DFT results

## LaScO3 (space group P-3m1), on the lattice of LaYO3
AM05 results
electron effective mass m*: 1.70 m0